Calculated properties

At the r2SCAN+rVV10//rev-vdW-DF2 level, the reaction TaH2(NH3)Cp2* → TaH2Cp2* + NH3* on N-terminated ε-TaN(10-11) (remark: this method puts whole depositions too far uphill; an adsorbate's ring lies on the surface, and has nearly left its metal) shows an energy change of the surface reaction, each species adsorbed on its own of -1.56 eV.
At the PBE0-D3(BJ) level, the gas-phase reaction CH2CHNCCH2 → CH2CNH + C2H2 (remark: not checked against measurements) shows a ΔHr(T = 298 K) of 168.2 kJ mol⁻¹ and an entropy change on reaction at a temperature of 298 K and a pressure of 1 bar of 145 J/(mol K).
According to r2SCAN on HSE06 geometries, S on O's site next to Zr on Si's site in α-quartz SiO2 [P3221] (charge +1, spin 1/2, about C1 symmetry, nucleus: O with 2 Si at 1.61 to 1.62 Å, 3.24 Å from the atom with the most spin) (remark: in a test radical the isotropic part was over 25% off the all-electron value) has an isotropic ¹⁷O hyperfine constant A_iso of -9.24 MHz and an anisotropic ¹⁷O hyperfine coupling constant b (A∥ = a + 2b) of -2.70 MHz.
At the r2SCAN+rVV10 level, a short-circuited Pd(001)/PbTiO3(001)/Pd(001) capacitor with a tetragonal P4mm film (film of 16 cation layers, bottom termination TiO2, top termination PbO, face-centred cubic Pd electrodes matched to the film lattice, ideal abrupt interfaces, single-domain) (remark: not checked against measurements; a band edge is near the Fermi level in r2SCAN+rVV10, so carriers may spill into the film) shows a ΦBn(P↑) − ΦBn(P↓), averaged over both interfaces of 0.20 eV.